Simulation summary

According to rev-vdW-DF2, the elementary step CHC* → CH* + C* over Rh(111) in the presence of 4.0 preadsorbed I* per nm² (lateral cell area: 1.01 nm²) (remark: the saddle has no imaginary mode on a rigid slab; the barrier may be too low, as DFT didn't follow the whole path) has a transition-state C–C bond length for the bond being broken of 1.95 Å, a q_Bader(ads) at the TS of -0.55 e and a ZPE correction to E_a,fwd of -0.06 eV.
According to DD-RSH-CAM, Mg in an interstitial position in monoclinic ScAl7N8 (Cm) (alloy with an ordered atomic arrangement) (remark: a lower state may be missing; the carriers may be the host's own; this method missed its lab check) has an ε(2+/+) − E_v of 5.21 eV and an E_c − ε(2+/+) of 0.81 eV.
At the harmonic transition-state theory on RPBE//rev-vdW-DF2 level, the reaction Si2H6* → 2 SiH3* on Ni/Si-terminated NiSi(111) precovered with 2.6 Si per nm² (lateral cell area: 1.16 nm²) shows a base-10 logarithm of the per-site reverse rate constant in s⁻¹ at 300 °C and unit coverages of -7.0 and a log10 of the reactive sticking coefficient at 300 °C of -16.1.
According to HSE06 ΔSCF, an O atom (bonded to 2 Si at 1.60 to 1.65 Å with an angle of 129°; 3.4 Å from the defect's centre; 1.4 Å into the amorphous SiO2 from the interface) at a Si dangling bond (backed by three Si, a model of the Pb1 centre) (charge -1; 0.4 Å into the Si from the interface) in a stack of SiO2 on Si(001) (remark: atoms' shifts narrowly missed their lab check; one small model of the interface) has an O 1s binding energy shift with respect to the same atom without the defect of -0.83 eV.
According to r²SCAN + SOC, orthorhombic Ba3Hg10In (Immm) (r2SCAN-relaxed structure, a < b < c) has an average Fermi velocity of 4.15 ×10⁵ m/s.
At the r²SCAN+rVV10 level, a C atom (in C6H6N; bonded to N and 2 C, and to W of the surface) of the adsorbed product of the step aniline → NHPh* + H* (aniline dissociates at a bond to H) on adsorbate-free W(110) (surface concentration Γ = 0.88 nm⁻²) (remark: the product may have lower forms) shows an internuclear distance of the carbon-nitrogen bond of 1.46 Å, a minimum C–C bond length of 1.46 Å, a longest C-C bond distance of 1.47 Å, a C(adsorbate)-W(surface) bond distance of 2.36 Å and a z − z(top heavy atom of the adsorbate-free surface) of 1.9 Å.
At the r²SCAN+rVV10 level, MeOH adsorbed on 4H-SiC(0001), with one OH on each top Si atom (molecular adsorption, coverage 1.02 nm⁻²) (remark: an idealized termination) shows a d_min(H···O) for O-H···O hydrogen bonds donated by the surface of 1.62 Å, a largest change in O–H bond distance upon adsorption of 0.013 Å, a largest change in C–O bond distance upon adsorption of 0.006 Å and a largest change in C–H bond distance upon adsorption of -0.003 Å.
At the ωB97M-V//r²SCAN+rVV10 level, atomic S adsorbed on Si0.5Ge0.5(100)-(2×1), with one H on each dimer atom (at an adsorbate coverage of 0.82 per square nanometre) (remark: not checked against measurements; one random arrangement of the alloy; a bond of the surface opens) shows an electronic adsorption energy ΔE_ads, exothermic negative of -4.22 eV.
According to LAK on r²SCAN geometries, an O atom (bonded to 1 In and 2 Ga; 2.83 Å from the defect) at an O vacancy holding one H (charge +1; as H on metal; the missing O was bonded to 1 In and 3 Ga; nearest metals Ga at 1.8 Å, In at 2.0 Å, Ga at 2.5 Å, Ga at 2.7 Å and Ga at 3.0 Å) in amorphous oxide of In and Ga in the atomic ratio 1:1 (remark: such values missed their lab check; a learned potential made the glass) has a ¹⁷O quadrupole coupling constant (C_Q) of 2.68 MHz.
At the TASK on r²SCAN geometries level, O-substituted GaN (P63mc, N-site dopant fraction 6.25%, dopant concentration 2.7×10²¹ cm⁻³) (periodic charge-neutral doping, pristine r2SCAN lattice constants, SOC not included) (remark: the same calculation in HSE06 missed its lab check; the Fermi level is uncertain) shows a Fermi level relative to the valence band maximum of 4.459 eV and a blue shift of the absorption edge of 1.803 eV.
According to rev-vdW-DF2, PF3 adsorbed on Mo(110) (lateral cell area: 1.12 nm²) (remark: at best metastable in rev-vdW-DF2; a forced packing, past saturation) has an average binding energy per adsorbate at 7.1 per nm², with negative meaning bound of -0.79 eV.
At the PBEsol + Boltzmann transport level, Ti2AlC MAX phase (P63/mmc) (remark: the same calculation in r2SCAN missed its lab check) shows an a-axis phonon-limited resistivity at 373 K of 11.3 μΩ-cm, a phonon-limited electrical resistivity along c at 373 K of 45.5 μΩ-cm and a phonon-limited electrical resistivity at 373 K, averaged over directions of 15.1 μΩ-cm.
At the r²SCAN-D4//ωB97X-D3(BJ) level, the gas-phase dissociative ionization e⁻ + tfac → CH3C(O)CHCCF3⁺ (as loosely held pieces) + O + 2 e⁻ (parent molecule: the neutral radical of the trifluoroacetylacetonato ligand) (remark: not checked against measurements) shows a thermochemical threshold at 0 K of 13.38 eV.
According to r²SCAN with semicore states, an In atom (bonded to 6 O at 2.11 to 2.42 Å) in a-In–Ga–Zn–O with cation ratio In:Ga:Zn = 4:1:1 (melt-quench model no. 4, without defects) (remark: such values missed their lab check, which had only other elements; a learned potential made the glass) has a ¹¹⁵In nuclear quadrupole coupling constant (C_Q) of -104 MHz.
At the TASK level, oxygen vacancy near the a-Al2O3/a-InGa3Zn2O8 interface (at a depth of 2.0 Å in amorphous Al2O3 from interface 1) (remark: one site in one model; a metastable level in HSE06; the same calculation in HSE06 missed its lab check) shows a thermodynamic charge-state transition energy (+1/0) measured from the valence band top of amorphous InGa3Zn2O8 of 1.78 eV.
At the r²SCAN ΔSCF on r²SCAN+rVV10 geometries level, an S atom (in FS; bonded to F, and to 2 Ru of the surface) of reacted SF4 (split into FS (on Ru), F (on Al) and 2 × F (on Al and Ru)) on bare RuAl(110) (coverage 1.00 per nm²) (remark: its lab check passed, but had no case like this; other products may be lower) shows a S 2p3/2 BE (vs. E_F, one-point calibration to experiment) of 163.00 eV.